DFT results

rocksalt lanthanum monosulphide, neutral vacant La site, 32 atoms per supercell
functional: r2SCAN
DOS within ~0.4 eV of E$_{F}$: 0.514 states/eV per atom

Cd5S3Se2 (space group Imm2), (100) surface, 8.4 Å film
functional: r2SCAN+D4
calculated E$_{g}$^dir: 1.964 eV

tetragonal Li$_{4}$AlGa$_{3}$Se$_{8}$ (space group I-4m2, tetragonal)
functional: PET-MAD-S 1.6 (machine-learned potential)
isotropic shear modulus μ (Hill approximation): 20.65 GPa
Young's modulus E in the Hill approximation: 52.96 GPa
max. Γ phonon freq. (computed cell): 400.1 1/cm
mixing enthalpy with respect to P-4m2 LiGaSe$_{2}$ and P-4m2 LiAlSe$_{2}$: 0.124 meV/atom
Poisson's ratio (Hill): 0.282
longitudinal wave speed c$_{L}$ in a polycrystal: 4.109 km/s

orthorhombic ScHfGe$_{4}$ (space group Amm2, orthorhombic), (010) slab, d$_{slab}$ = 3.8 Å
functional: r2SCAN
remark: doubtful
vacuum work function: 4.58 eV